| Formula | Space group | Theory | Cell volume per atom [A^3/atom] |
|---|---|---|---|
| tetragonal Nb3Al4 | I4/mmm, No. 139 | PET-OMat-S (machine-learned potential) | 17.3 |